Computed values

Formula & Space group & Case & Theory & Remark & Result \\
\hline
rhombohedral MgSnAs$_2$ & R3m & uniaxially strained by +3% along [0001], zero transverse strain & DFT-PBEsol & doubtful & average DOS within approximately ±0.2 eV of the Fermi level 0.086 states/eV per atom \\
InGa2P2Sb & P3m1 & - & DFT-PBE & - & average DOS within approximately ±0.2 eV of the Fermi level 0.128 states/eV per atom \\
hexagonal CdPbPF & P$\bar{6}$m2 & - & PW91 & - & average DOS within approximately ±0.2 eV of the Fermi level 0.263 states/eV per atom; mean Fermi speed 6.566 10⁵ m/s \\
tetragonal Au$_2$PbSnTe$_4$ & I$\bar{4}$ & - & DFT-PBEsol & doubtful & average DOS within approximately ±0.2 eV of the Fermi level 0.277 states/eV per atom \\
orthorhombic NbTi$_3$Si$_4$ & Pmmm & - & SCAN & - & average DOS within approximately ±0.2 eV of the Fermi level 0.505 states/eV per atom \\
TiTaRuCo & Pmmm & - & DFT-r2SCAN & - & average DOS within approximately ±0.2 eV of the Fermi level 0.452 states/eV per atom; mean Fermi speed 4.393 10⁵ m/s; spin polarisation in the vicinity of the Fermi level 50.62 %; largest local spin magnetic moment μ$_{spin}$ 1.576 Bohr magnetons \\
trigonal Ag$_2$Al$_3$ & P$\bar{3}$m1 & - & PBE+D3(BJ) & - & average DOS within approximately ±0.2 eV of the Fermi level 0.317 states/eV per atom \\
FeSe & P63/mmc & at 3 GPa & DFT-PBEsol & - & average DOS within approximately ±0.2 eV of the Fermi level 1.034 states/eV per atom; mean Fermi speed 3.144 10⁵ m/s; spin polarisation in the vicinity of the Fermi level -19.51 %; largest local spin magnetic moment μ$_{spin}$ 1.537 Bohr magnetons \\
PtSTe & P-6m2 & - & DFT (LDA) & - & average DOS within approximately ±0.2 eV of the Fermi level 0.568 states/eV per atom \\
orthorhombic Sc$_3$RhC$_4$ & Immm & - & r2SCAN+rVV10 & - & average DOS within approximately ±0.2 eV of the Fermi level 0.305 states/eV per atom \\
Fe2CoPd & P4/mmm & +3% shear strain between [100] and [001] & DFT-r2SCAN & - & average DOS within approximately ±0.2 eV of the Fermi level 0.778 states/eV per atom; mean Fermi speed 3.574 10⁵ m/s; spin polarisation in the vicinity of the Fermi level -67.97 %; largest local spin magnetic moment μ$_{spin}$ 3.162 Bohr magnetons; strain energy 3.566 meV/atom; σ$_{shear}$ 3.000 GPa \\
hexagonal NbMoSe$_2$Te$_2$ & P$\bar{6}$m2 & at 1.5 GPa & DFT-r2SCAN & doubtful: the average over energy may be far from the value at the Fermi level itself, and can even change the other way & average DOS within approximately ±0.2 eV of the Fermi level 0.819 states/eV per atom \\
TiSSe & - & 2D sheet & DFT-PBE & doubtful & average DOS within approximately ±0.2 eV of the Fermi level 0.216 states/eV per atom \\
trigonal NbSi$_2$C$_3$ & P3m1 & - & vdW-DF2 & - & average DOS within approximately ±0.2 eV of the Fermi level 0.364 states/eV per atom \\
trigonal PtAuSn$_2$ & P$\bar{3}$m1 & - & PBEsol+SOC & - & average DOS within approximately ±0.2 eV of the Fermi level 0.490 states/eV per atom; mean Fermi speed 6.932 10⁵ m/s \\
Ba2RuTaO6 & Fm-3m & +3% uniaxial strain along [001] & DFT-PBEsol & - & average DOS within approximately ±0.2 eV of the Fermi level 0.353 states/eV per atom; spin polarisation in the vicinity of the Fermi level -76.03 %; largest local spin magnetic moment μ$_{spin}$ 0.735 Bohr magnetons; strain energy 9.328 meV/atom; longitudinal stress in uniaxial tension (+) or compression (−) 7.761 GPa \\
AuCu3-type ScIn$_3$ & - & - & DFT-r2SCAN & doubtful & average DOS within approximately ±0.2 eV of the Fermi level 0.486 states/eV per atom; mean Fermi speed 6.053 10⁵ m/s \\
cubic BiSn & Fm$\bar{3}$m & - & revTPSS & doubtful: the k-mesh, or the interpolation on it, may be too coarse & average DOS within approximately ±0.2 eV of the Fermi level 0.621 states/eV per atom; mean Fermi speed 12.76 10⁵ m/s \\
rhombohedral ZrNbCN & R3m & - & DFT-PBE & - & average DOS within approximately ±0.2 eV of the Fermi level 0.326 states/eV per atom; mean Fermi speed 6.785 10⁵ m/s \\
Ni2MgSn & Fm-3m & - & DFT (LDA) & - & average DOS within approximately ±0.2 eV of the Fermi level 0.482 states/eV per atom; mean Fermi speed 6.713 10⁵ m/s \\
tetragonal Al$_2$Sn & I4/mmm & keeping the Al$_2$Pb lattice & rev-vdW-DF2 & doubtful: it relaxed to a cell whose proportions differ from the given one's by over 8% & average DOS within approximately ±0.2 eV of the Fermi level 0.481 states/eV per atom; mean Fermi speed 11.63 10⁵ m/s \\
Ti3IrSi4 & Pm & -2.25% uniaxial strain along [100], other dimensions held & DFT-PBEsol & - & average DOS within approximately ±0.2 eV of the Fermi level 0.602 states/eV per atom \\
trigonal Ga$_2$NP & P3m1 & at 5 GPa & LAK & - & average DOS within approximately ±0.2 eV of the Fermi level 0.044 states/eV per atom \\
SnSi4 & C2/m & on the lattice of GeSi4 & DFT-PBEsol & - & average DOS within approximately ±0.2 eV of the Fermi level 0.103 states/eV per atom \\